Simulation summary

compound, space group, case, functional, result
LiMgPdSb, F-43m, (110) surface, GGA-PBEsol, γ_surf 0.61 J m-2
CaB2O4, Pbcn, -, HSE06 hybrid DFT, computed direct gap E_g^dir 7.30 eV
AgCuAl2Te4, I-4, -, r2SCAN meta-GGA, highest hole effective mass in any crystal direction 0.73 m0; splitting between the top two valence bands at the VBM 0.11 eV; smallest energy separation to the next band among states near the valence band maximum 0.04 eV; magnitude of the exchange splitting of the valence band edge 0.00 eV
V36C24N, Pmm2, no spin, r2SCAN meta-GGA, average volume per atom 9.7 Å3/atom
Ca23Ge4TeO32, Amm2, -, r2SCAN meta-GGA, average volume per atom 14.0 Å3/atom
Ta13W3, Amm2, -, r2SCAN meta-GGA, modulus of rigidity (G) 64 GPa; elastic modulus (E) 175 GPa
La4Zn3Bi8, I-42m, -, r2SCAN+rVV10, average volume per atom 29.3 Å3/atom
Hf2InB, P63/mmc, -, r2SCAN meta-GGA, average volume per atom 18.9 Å3/atom
SrMg8Al4, I4/mmm, (112) surface, r2SCAN meta-GGA, work function φ 3.59 eV
YBi7Zn16V8O48, P1, -, HSE06 hybrid DFT, computed SOC-corrected band gap 3.99 eV
Hf2Sb3Te, Pnnm, "(110) surface, slab: large", r2SCAN meta-GGA, DFT-r2SCAN adsorption energy of atomic fluorine -1.991 eV
RbMo3S3, P63/m, (21-30) surface, GGA-PBEsol, γ_surf 0.23 J m-2
Ta3Ni7, P-1, "(01-1) surface, no spin", r2SCAN meta-GGA, γ_surf 2.56 J m-2
ordered Cd0.8Zn0.2Te, I-4, neutral Zn-site vacancy (V_Zn), r2SCAN+rVV10, change in net magnetic moment per vacancy 0.00 μ_B
Li2ZnSiS4, Pmn21, -, r2SCAN meta-GGA, average volume per atom 19.3 Å3/atom
Ca3Sc(BO3)3, R-3, -, r2SCAN meta-GGA, average volume per atom 11.6 Å3/atom